Calculated properties

SrMgAu (001) (space group No. 62), 13.4 Å thin film; DFT (r2SCAN); average nearest-neighbor distance: 2.912 Å; film thickness (nucleus to nucleus): 12.44 Å; shortest interatomic distance: 2.710 Å
PtGeTe (100) (space group No. 29), 12.5 Å thin film; rev-vdW-DF2; theoretical band gap: 0.0 eV
TiV2Si6 (space group No. 21), niobium at the vanadium position, 1 of 8 replaced; hybrid DFT (HSE06); ΔE_sub: -0.1 eV
Cd2ZnHg5S2Te6 (space group Cm); PBEsol+D3 (remark: doubtful: it includes the strain energy of another functional's geometry); formation energy referenced to the Pmm2 phases of CdHg3STe3 and CdZn3STe3: 0.039 meV atom⁻¹
B2 WMo; DFT-PBEsol; D(E) averaged from about 0.4 eV below to about 0.4 eV above EF: 0.539 states/eV per atom
ilmenite LiNbO3, iron at the lithium position, 1 of 8 replaced; DFT (r2SCAN); total magnetic moment per cell: 3 μB; maximum atom-resolved spin moment: 3.443 μB
RbK2H2F (space group No. 139); DFT-PBEsol; c13: 7.98 GPa; c33: 40.02 GPa; c44: 10.20 GPa; νH: 0.235; polycrystalline P-wave velocity: 3.919 km s⁻¹; speed of sound (shear waves, polycrystal): 2.307 km s⁻¹
ZrSiC2 (space group No. 156), neutral zirconium vacancy (site 1 of 4), 48-atom supercell, referenced to the pure elements; DFT-PBEsol; formation enthalpy: 7.6 eV
Cu2CdSiS2Te2 (110) (space group No. 42), 14.4 Å thin film; DFT (LDA); theoretical direct band gap: 0.734 eV
HfPd3Ga2 (space group P-3m1), Li substituting for Pd (next to 7 Ga, 1 Hf and 6 Pd), 1 in 18; DFT (r2SCAN); D(E) averaged from about 0.4 eV below to about 0.4 eV above EF: 0.417 states/eV per atom
SnGeO4 (space group No. 65), sulfur at the oxygen position (next to 2 Ge and 1 Sn), 1 of 16 replaced; hybrid DFT (HSE06); theoretical maximum bandgap in the neighbourhood of the Fermi energy: 1.711 eV; theoretical energy of the lowest unoccupied state relative to the highest occupied state: 1.711 eV
Pd8AuZn2 (space group No. 12); r2SCAN+SOC (remark: doubtful: it includes the strain energy of another functional's geometry); heat of formation: -0.3 eV/atom
SnTeS4, Ta substituting for Sn in a sheet, 1 in 12; HISS; theoretical energy of the lowest unoccupied state relative to the highest occupied state: 0.944 eV; total magnetic moment per cell: 1 μB; maximum atom-resolved spin moment: 0.398 μB
Pd2B (space group No. 58), gallium at the boron position, 1 of 8 replaced; r2SCAN+SOC; D(E) averaged from about 0.4 eV below to about 0.4 eV above EF: 0.257 states/eV per atom
ScPt2In (110) (space group No. 123), 17.0 Å thin film; DFT (r2SCAN); surface energy per unit area: 0.9 J m-2
SrZn2Al5 (010) (space group No. 71), 11.0 Å thin film; hybrid DFT (HSE06) (remark: doubtful: it includes the strain energy of another functional's geometry); surface energy per unit area: 0.9 J m-2